| compound | system | method | remark | reactant-complex free energy at 25 °C, referenced to the free reactants [kJ/mol] | G_rel of the 1st TS (forming Y–F bond, 25 °C, zero at separated reactants) [kJ/mol] | G_rel of the 1st intermediate (intact bond, new metal-bound group other than H2O, T = 25 °C, referenced to separated reactants) [kJ/mol] | G_rel of the 2nd TS (2 H transfers, T = 25 °C, zero at isolated reactants) [kJ/mol] | relative free energy of the bond-intact second intermediate bearing a new non-aqua ligand on the metal (25 °C, sum of isolated reactants set to zero) [kJ/mol] | relative free energy of the product complex (PC) at 25 °C, with the sum of the isolated reactants set to zero [kJ/mol] |
|---|---|---|---|---|---|---|---|---|---|
| breaking of the Y-O bond by aqueous F⁻ in yttrium silicate modeled as the cluster Y(OH)2(H2O)-OSi(OH)3 | 3 added explicit waters, c(etchant) = 1 mol/L, via initial addition of the new group to the metal | PBE0-D3(BJ)/SMD//B3LYP-D4 | this method missed its lab check; includes the metal's uptake of water; the metal may hold too few waters; forms with a further bridge, which can be much lower, were left out | -29.9 | -6.6 | -45.9 | -29.8 | -25.9 | -19.5 |